First-principles data

- a free-standing (001) film of 6 cation layers cut from monoclinic (P21/c) HfO2, with 2 HCl taken up on each face per 26 Å² cell: HSE06 on r2SCAN+rVV10 geometries (remark: this method missed its lab check; sensitive to the arrangement of H; the k-mesh can miss a band edge) IP (bulk VBM, average of both sides) 9.70 eV
- substrate-free ZrO2 film 6 cation layers thick, cut parallel to the (001) plane of the monoclinic P21/c crystal, clean film held at +3% biaxial lattice strain: one-shot HSE06 on r2SCAN+rVV10 orbitals and geometries (remark: this method missed its lab check; the k-mesh can miss a band edge) IP (bulk VBM, average of both sides) 8.12 eV
- substrate-free Hf0.5Zr0.5O2 film 5 cation layers thick, cut parallel to the (-111) plane of the monoclinic P21/c crystal, alternating Hf and Zr planes, 5 H2O adsorbed per 44 Å² cell on each surface: one-shot HSE06 on r2SCAN+rVV10 orbitals and geometries (remark: this method missed its lab check; some molecules are loosely bound and turn easily; sensitive to the arrangement of H; the k-mesh can miss a band edge) bulk-referenced IP of the surface with the higher vacuum energy 6.66 eV, ionization energy from the bulk VBM at the surface with the lower vacuum level 6.58 eV